First-principles data

Formula, Symmetry, Functional, Remark, Formation energy from the elements [eV/atom]
HfSSe, P-3m1, DFT (LDA), doubtful: it includes the strain energy of another functional's geometry, -1.50
W2S3Se, P3m1, DFT-r2SCAN, doubtful: it includes the strain energy of another functional's geometry, -0.83